Calculated properties

PdCo6 (space group #12), (100) surface, slab thickness = 11.7 Å
functional: PET-OMat-S (machine-learned potential)
surface energy: 2.49 J/m²

yttrium nitride, slab model of the (001) surface, ~12 Å thick, outermost Y replaced by Lu
functional: LDA
calculated band gap: 0.00 eV

Mg2Cd3Te5 (space group Cm), neutral Te vacancy (site 3 of 5), 30-atom cell, from the pure elements
functional: PBE
formation energy: 3.62 eV

MoTaS4 (space group #8)
functional: PET-MAD-S 1.6 (machine-learned potential)
remark: doubtful: it includes the strain energy of another functional's geometry
formation energy: -1.11 eV per atom

yttrium orthoaluminate (space group #167), (11-20) surface, slab thickness = 5.3 Å
functional: PBEsol
electron affinity: 2.34 eV

aluminum arsenide, (110) surface, slab thickness = 6.1 Å
functional: r2SCAN
calculated band gap: 0.58 eV
experiment: bulk AlAs (F-43m): band gap = 2.16 eV (298 K)

Rb2ClI (space group #123), (110) surface, slab thickness = 11.7 Å
functional: r2SCAN
mean distance to the nearest neighbour: 3.467 Å
distance between the film's outermost nuclei: 9.566 Å
shortest distance between two atoms: 3.283 Å

zinc metatitanate (space group #33), (010) surface, slab thickness = 7.6 Å
functional: PBE
calculated smallest direct gap: 2.949 eV
experiment: bulk ZnTiO3 (R-3): band gap = 3.1 eV

SnGeN2 (space group Ima2), (010) surface, 3.8 Å film
functional: PBE
calculated smallest direct gap: 1.178 eV

CrPSe4 (space group C2/m), sheet, 2 layers
functional: rev-vdW-DF2
remark: doubtful: the k-mesh, or the interpolation on it, may be too coarse
net magnetic moment: 0.50 μB per atom

γ-CuBr (space group F-43m), (110) surface, 8.1 Å film
functional: PBE
remark: doubtful: this method may have relaxed the cell to another structure than the given one
surface energy: 0.02 J/m²

PdNiSi2 (space group Pmn21), (010) surface, 16.1 Å film
functional: vdW-DF2
work function: 4.80 eV

SnPb (space group #51)
functional: PBEsol
formation energy: 0.18 eV per atom

CdMg2 (space group #63)
functional: PBE+D3(BJ)
remark: doubtful
density of states within about 0.4 eV of the Fermi level: 0.284 states/eV per atom

AuGe2 (space group #225), (311) surface, slab thickness = 9.3 Å
functional: PBE
remark: doubtful: it includes the strain energy of another functional's geometry
surface energy: 0.46 J/m²

α-quartz GeO2 (space group P3121), neutral Ge vacancy, 27-atom cell
functional: HSE06@PBE
remark: doubtful
calculated widest gap near the Fermi level: 2.076 eV
experiment: undoped GeO2 (hexagonal, quartz type, P3121): band gap = 6.6 eV

TiSiC2 (space group #186)
functional: PET-OMAD-S (machine-learned potential)
volume: 11.6 Å³ per atom

Sn2Pb3S2Te3 (space group #5)
functional: MACE-MPA-0 (machine-learned potential)
volume: 31.3 Å³ per atom

SnHgSe3 (space group #156), 2D slab, 1L nanosheet
functional: PBEsol+D3
remark: doubtful: it includes the strain energy of another functional's geometry
formation energy: -0.12 eV per atom

germanium
functional: optB86b-vdW
density of states within about 0.4 eV of the Fermi level: 0.035 states/eV per atom

palladium, Al_{Pd} defect, 1 of 27 replaced
functional: PBEsol
lattice constant a: 3.868 Å
mean distance from the doped site to its 12 nearest neighbours: 2.707 Å
change in volume per atom: -0.315 %

MoSiC2 (space group #156)
functional: vdW-DF
remark: doubtful
density of states within about 0.2 eV of the Fermi level: 0.281 states/eV per atom

thallium bismuth sulfide (space group #166), (11-20) surface, slab thickness = 4.1 Å
functional: PBEsol
electron affinity: 3.14 eV

Si2CGe (space group #8)
functional: PBEsol
lattice constant a: 11.40 Å
lattice constant b: 3.402 Å
lattice constant c: 6.181 Å
density: 3.956 g/cm³
mean distance to the nearest neighbour: 2.023 Å
β of the conventional cell: 99.58 °

MnP-type nickel monosilicide (space group #62), (001) surface, slab thickness = 5.6 Å
functional: PBE
surface energy: 1.84 J/m²

AgLiF2 (space group #31), (100) surface, slab thickness = 7.8 Å
functional: PBEsol
calculated smallest direct gap: 1.691 eV

BiSbSeTe2 (space group #12), 2D slab, 1L nanosheet
functional: PBEsol+D3(BJ)
ionization potential: 5.13 eV

BiNbCl (space group #156), 2D slab, 3-layer slab
functional: rev-vdW-DF2
remark: doubtful
work function: 4.15 eV

TiGeSi (space group #15), (001) surface, slab thickness = 4.3 Å
functional: PBEsol
mean distance to the nearest neighbour: 2.513 Å
distance between the film's outermost nuclei: 2.413 Å
shortest distance between two atoms: 2.407 Å

AlGaSc3N5 (space group #8)
functional: PET-MAD-S 1.6 (machine-learned potential)
volume: 10.4 Å³ per atom

indium monotelluride (space group #140), (101) surface, slab thickness = 10.8 Å
functional: PBEsol
work function: 4.23 eV

MoSnW2S6Se2, 2D slab
functional: SevenNet-l3i5 (machine-learned potential)
energy of mixing from WMoS3Se and WSnS3Se as such sheets: 31.74 meV/atom